Crystal & Case & Method & Remark & E$_{sol}$ (α-cristobalite in, m-ZrO$_2$ out) [eV per Si] & Unsigned change in vacuum-level step relative to the undoped film [eV] \\
\hline
unsupported 6-cation-layer ZrO$_2$ (101) slab cleaved from the tetragonal P42/nmc phase & indexed on a 3.6 × 3.6 × 5.2 Å cell, 1×2 cell, bare, doped with 1 Si for Zr per 91 Å² cell, dopants in the middle layers & r2SCAN+rVV10 & not checked against measurements & 0.836 & 0.02 \\